B-Ta$_{2}$O$_{5}$, Br replacing O, on the 4e site with 2 Ta neighbours at a mean 1.91 Å; HSE06; nearest-neighbor Br-O distance (charge state +7) 1.71 angstrom; magnitude of the Br displacement from its lattice site for defect charge +7 2.20 angstrom